Computed values

crystal, space group, functional, result
V15Mn, #65, r2SCAN, V/N 13.2 Å^3/atom
LiCe2I6, P-1, r2SCAN+rVV10, effective mass of holes at 21° to the b-axis 37 m_e
LaCuTe2, #14, r2SCAN+rVV10, electron effective mass at 13° from [101] 0.35 m_e; b-axis electron effective mass 0.45 m_e; electron effective mass at 16° from [10−1] 1.4 m_e
Sc3Rh2Ge3, #63, r2SCAN, imaginary part of the interband dielectric function at 3 eV 13; imaginary part of the interband dielectric function at 5 eV 9.1